* La2OSeF2 (R-3m): AM05 (remark: doubtful: it includes the strain energy of another functional's geometry) formation energy from the elements -3.49 eV per atom
* Pt3Cu3Al2 (Pmmm): HSE06 (remark: doubtful: it includes the strain energy of another functional's geometry) formation energy from the elements -0.70 eV per atom
* RuCu2Al4 (Cmmm): MS2 (remark: doubtful: it includes the strain energy of another functional's geometry) formation energy from the elements -0.39 eV per atom
* Cr2Ru (Fd-3m), under 4.5 GPa pressure: r²SCAN volume 11.8 Å³ per atom